When an In atom (neighbours O at 2.05, 2.10, 2.12, 2.15 and 2.25 Å; nearest metal Ga at 3.02 Å; 2.12 Å from the defect) at an O vacancy (charge +2; the missing O was bonded to 1 In, 1 Ga and 2 Zn; nearest metals Ga at 1.9 Å, In at 2.1 Å, Zn at 2.5 Å, Zn at 2.5 Å and In at 3.7 Å) in a-InGaZnO4 obtained at a quenching rate of 3 K ps⁻¹ is calculated with DFT (r2SCAN) (remark: such values missed their lab check, which had only other elements; a learned potential made the glass), the QCC C_Q for In-115 is -113 MHz and the quadrupolar asymmetry is 0.42.